We ran transition-state theory on optB88-vdW//r2SCAN+rVV10 (no better than guessing on published processes) on the initial uptake of MoCl5 after the inhibitor pyridine (100 Pa; a layer with a one-molecule gap in each cell wherever it stays) on bare Mo(110) versus methylated amorphous SiO₂ (a model of SiOCH), with 2.8 Si-CH₃ and 1.4 OH per nm² (precursor pressure of 10 Pa) (remark: r2SCAN+rVV10 missed its lab check on sticking probabilities; first steps on ideal surfaces, not a film's selectivity; one patch of a glass that a learned potential made; the slab may have a lower form; this approach missed its lab check on selectivity; uptake on Mo(110) may be too high) and found that its log10 of the uptake rate on Mo(110) over that on SiOCH (250 °C) is 2.3 and its log10 of the uptake rate on Mo(110) over that on SiOCH (400 °C) is 2.8.